Crystal	Symmetry	System	Functional	Remark	Result
single Nb adatom on a free-standing pristine 1H-MoSe2 monolayer	-	-	r2SCAN+rVV10	not checked against measurements; a trap on the path costs more to leave; assumes that the spin changes freely	barrier to pass through the sheet from where it lands 0.69 eV
bixbyite In2O3	Ia-3	Si on In's site next to Si on In's site, charge +2, on the In site with 6 O at 2.13 to 2.23 Å, atom: Si with 4 O at 1.65 to 1.69 Å, part of the defect	r2SCAN	-	Bader charge of Si (ground state) 3.17 e
gaseous GaH(OH)2	-	name: hydridodihydroxogallium	ωB97M-V without VV10//ωB97X-D3(BJ)	not checked against measurements	mean static electronic polarizability 5.47 Å³
clean Ge(100)-p(2×2) surface with asymmetric dimers	-	Mo atom (bonded to 2 O and 2 Cl, and to Ge of the surface) of intact adsorbed MoO2Cl2, adsorbed at a surface density of 0.78 × 10¹⁴ per cm²	HSE06 ΔSCF on r2SCAN+rVV10 geometries	its lab check passed, but had no case like this; its calibration, in a metal, may not carry over; less sure, as electrons probably drifted into a level that the hole pulls down; less sure for a transition metal in a compound	core-level Mo 3d5/2 binding energy (from the vacuum level of the adsorbate-free surface, calibrated to one measured line) 235.91 eV